DFT results

When LaPbSOCl in Pm is calculated with HSE06, the average distance d_avg from O to the 4 nearest atoms is 2.481 Å and the average distance d_avg from S to the 4 nearest atoms is 2.825 Å.